Simulation summary

Formula	Space group	Case	Functional	Result	measured
Co7Pt	Fm-3m	-	phonons alone in PBEsol, with the spins held in order, at 300 K	phonon contribution to the electrical resistivity at 300 K 4.04 μΩ cm; phonon-limited electron MFP at 300 K 42.2 nm	-
TiBeSi	P63/mmc	spin-orbit: if heavy	phonons alone in r2SCAN, at 300 K	phonon contribution to the electrical resistivity at 300 K 13.24 μΩ cm; electron MFP at 300 K (r²SCAN, incl. SOC correction if any) 16.5 nm	-
MnCo3	Fm-3m	-	phonons alone in PBEsol, with the spins held in order, at 300 K	phonon contribution to the electrical resistivity at 300 K 10.37 μΩ cm; phonon-limited electron MFP at 300 K 19.5 nm	-
Sc3CdO	Pm-3m, no. 221	spin-orbit: if heavy	phonons alone in r2SCAN, at 300 K	phonon contribution to the electrical resistivity at 300 K 23.52 μΩ cm; electron MFP at 300 K (r²SCAN, incl. SOC correction if any) 9.8 nm	-
Sc7Zn2B10	Cmmm, no. 65	spin-orbit: if heavy	phonons alone in r2SCAN, at 300 K	phonon contribution to the electrical resistivity at 300 K 21.79 μΩ cm; electron MFP at 300 K (r²SCAN, incl. SOC correction if any) 7.0 nm	-
CaCo2	Fd-3m, no. 227	-	phonons alone in PBEsol, with the spins held in order, at 300 K	phonon contribution to the electrical resistivity at 300 K 36.17 μΩ cm; phonon-limited electron MFP at 300 K 7.2 nm	-
Ti3BeB5	R32, no. 155	spin-orbit: if heavy	phonons alone in r2SCAN, at 300 K	phonon contribution to the electrical resistivity at 300 K 6.77 μΩ cm; electron MFP at 300 K (r²SCAN, incl. SOC correction if any) 18.8 nm	-
fluorite-type CuAl2	Fm-3m, no. 225	spin-orbit: if heavy	phonons alone in r2SCAN, at 300 K	phonon contribution to the electrical resistivity at 300 K 4.08 μΩ cm; electron MFP at 300 K (r²SCAN, incl. SOC correction if any) 23.8 nm	CuAl2 (body-centered tetragonal, I4/mcm): resistivity 8 μΩ cm
Fe2NiBe2Ga	P4/mmm, no. 123	-	phonons alone in PBEsol, with the spins held in order, at 300 K	phonon contribution to the electrical resistivity at 300 K 32.44 μΩ cm; phonon-limited electron MFP at 300 K 6.4 nm	-
Hf3Ta2CuSn3	P63/mcm	spin-orbit: if heavy	the Boltzmann equation for a metal (on r2SCAN's electron-phonon coupling, with PBEsol's spin-orbit correction)	phonon contribution to the electrical resistivity at 300 K 106.70 μΩ cm; ρph(300 K) along the best-conducting direction (r2SCAN, SOC-corrected where applicable) 54.92 μΩ cm; r2SCAN electrical resistivity anisotropy ratio (max/min, including any SOC correction) 3.67; electron MFP at 300 K 2.8 nm; electron Drude lifetime τD at T = 300 K from r2SCAN, with spin–orbit correction if any 7.5 fs; r2SCAN resistivity of a square wire of width 8 nm at 300 K, including any spin-orbit correction 66.9 μΩ cm	-
VMnRuOs	F-43m	-	phonons alone in PBEsol, with the spins held in order, at 300 K	phonon contribution to the electrical resistivity at 300 K 14.55 μΩ cm; phonon-limited electron MFP at 300 K 16.5 nm	-
Mg2NiCu3	R-3m, no. 166	spin-orbit: if heavy	phonons alone in r2SCAN, at 300 K	phonon contribution to the electrical resistivity at 300 K 7.01 μΩ cm; electron MFP at 300 K (r²SCAN, incl. SOC correction if any) 18.8 nm	-
ScPt2Zn	I4/mmm, no. 139	spin-orbit: if heavy	the Boltzmann equation for a metal (on r2SCAN's electron-phonon coupling, with PBEsol's spin-orbit correction)	phonon contribution to the electrical resistivity at 300 K 8.89 μΩ cm; ρph(300 K) along the best-conducting direction (r2SCAN, SOC-corrected where applicable) 4.06 μΩ cm; r2SCAN electrical resistivity anisotropy ratio (max/min, including any SOC correction) 5.41; electron MFP at 300 K (r²SCAN, incl. SOC correction if any) 15.5 nm; electron Drude lifetime τD at T = 300 K from r2SCAN, with spin–orbit correction if any 19.7 fs; r2SCAN resistivity of a square wire of width 8 nm at 300 K, including any spin-orbit correction 8.5 μΩ cm	-
Fe8Co7Ni	Pm-3m, no. 221	-	phonons alone in PBEsol, with the spins held in order, at 300 K	phonon contribution to the electrical resistivity at 300 K 2.97 μΩ cm; phonon-limited electron MFP at 300 K 47.8 nm	-
ScIrSb	F-43m	spin-orbit: if heavy	the Boltzmann equation for a metal (on r2SCAN's electron-phonon coupling, with PBEsol's spin-orbit correction)	phonon contribution to the electrical resistivity at 300 K 34.86 μΩ cm; ρph(300 K) along the best-conducting direction (r2SCAN, SOC-corrected where applicable) 34.86 μΩ cm; r2SCAN electrical resistivity anisotropy ratio (max/min, including any SOC correction) 1.00; electron MFP at 300 K (r²SCAN, incl. SOC correction if any) 3.9 nm; electron Drude lifetime τD at T = 300 K from r2SCAN, with spin–orbit correction if any 8.3 fs; r2SCAN resistivity of a square wire of width 8 nm at 300 K, including any spin-orbit correction 49.4 μΩ cm	-
Hf2ZrB2C2	R-3m, no. 166	spin-orbit: if heavy	the Boltzmann equation for a metal (on r2SCAN's electron-phonon coupling, with PBEsol's spin-orbit correction)	phonon contribution to the electrical resistivity at 300 K 13.87 μΩ cm; ρph(300 K) along the best-conducting direction (r2SCAN, SOC-corrected where applicable) 12.70 μΩ cm; r2SCAN electrical resistivity anisotropy ratio (max/min, including any SOC correction) 1.14; electron MFP at 300 K (r²SCAN, incl. SOC correction if any) 18.6 nm; electron Drude lifetime τD at T = 300 K from r2SCAN, with spin–orbit correction if any 21.7 fs; r2SCAN resistivity of a square wire of width 8 nm at 300 K, including any spin-orbit correction 40.8 μΩ cm	-
TiMnFeSi	F-43m, no. 216	-	phonons alone in PBEsol, with the spins held in order, at 300 K	phonon contribution to the electrical resistivity at 300 K 25.87 μΩ cm	-
FeNi4Cu	C2/m	-	phonons alone in PBEsol, with the spins held in order, at 300 K	phonon contribution to the electrical resistivity at 300 K 2.82 μΩ cm; phonon-limited electron MFP at 300 K 54.5 nm	-
Ta2CN	P63/mmc, no. 194	spin-orbit: if heavy	the Boltzmann equation for a metal (on r2SCAN's electron-phonon coupling, with PBEsol's spin-orbit correction)	phonon contribution to the electrical resistivity at 300 K 31.72 μΩ cm; ρph(300 K) along the best-conducting direction (r2SCAN, SOC-corrected where applicable) 27.36 μΩ cm; r2SCAN electrical resistivity anisotropy ratio (max/min, including any SOC correction) 1.26; electron MFP at 300 K (r²SCAN, incl. SOC correction if any) 4.0 nm; electron Drude lifetime τD at T = 300 K from r2SCAN, with spin–orbit correction if any 7.7 fs; r2SCAN resistivity of a square wire of width 8 nm at 300 K, including any spin-orbit correction 37.9 μΩ cm	-
Ba5Pd4Cu4	R-3m, no. 166	spin-orbit: if heavy	phonons alone in r2SCAN, at 300 K	phonon contribution to the electrical resistivity at 300 K 18.30 μΩ cm; electron MFP at 300 K (r²SCAN, incl. SOC correction if any) 13.7 nm	-
Mg2HfN2	P-3m1	spin-orbit: if heavy	the Boltzmann equation for a metal (on r2SCAN's electron-phonon coupling, with PBEsol's spin-orbit correction)	phonon contribution to the electrical resistivity at 300 K 10.89 μΩ cm; ρph(300 K) along the best-conducting direction (r2SCAN, SOC-corrected where applicable) 7.73 μΩ cm; r2SCAN electrical resistivity anisotropy ratio (max/min, including any SOC correction) 7.82; electron MFP at 300 K (r²SCAN, incl. SOC correction if any) 23.6 nm; electron Drude lifetime τD at T = 300 K from r2SCAN, with spin–orbit correction if any 27.7 fs; r2SCAN resistivity of a square wire of width 8 nm at 300 K, including any spin-orbit correction 19.4 μΩ cm	-
spinel CuCr2Te4	-	-	phonons alone in PBEsol, with the spins held in order, at 300 K	phonon contribution to the electrical resistivity at 300 K 59.05 μΩ cm; phonon-limited electron MFP at 300 K 15.8 nm	-
Ta2ZnGa5	P-4m2, no. 115	spin-orbit: if heavy	the Boltzmann equation for a metal (on r2SCAN's electron-phonon coupling, with PBEsol's spin-orbit correction)	phonon contribution to the electrical resistivity at 300 K 17.28 μΩ cm; ρph(300 K) along the best-conducting direction (r2SCAN, SOC-corrected where applicable) 15.69 μΩ cm; r2SCAN electrical resistivity anisotropy ratio (max/min, including any SOC correction) 1.38; electron MFP at 300 K (r²SCAN, incl. SOC correction if any) 17.9 nm; electron Drude lifetime τD at T = 300 K from r2SCAN, with spin–orbit correction if any 24.4 fs; r2SCAN resistivity of a square wire of width 8 nm at 300 K, including any spin-orbit correction 50.3 μΩ cm	-